Computed values

| Crystal | Space group | Functional | Result |
|---|---|---|---|
| BeS2Zn | Pna2_1 | r²SCAN | static permittivity 8.0 |
| LaPbPd | P-62m | r²SCAN | electron phonon coupling lambda 0.19; three lowest branches share of lambda 20 %; superconducting temperature 0.00 K; superconducting temperature anisotropic 0.00 K; Sommerfeld coefficient with phonon enhancement 2.5 mJ/(K² mol of formula units); states of both spins at Fermi level 0.29 per eV per atom |
| AsLaO3 | P2_1/m | r²SCAN | rms displacement along one axis at 0 K (La) 0.035 Å; rms displacement along one axis at 0 K (As) 0.037 Å; rms displacement along one axis at 0 K (O) 0.062 Å |
| AlPO4 | P21 | r²SCAN | largest shear thickness coupling k2 2.5 %; largest clamped film e31f 0.17 C/m²; largest harvesting figure 0.85 GPa |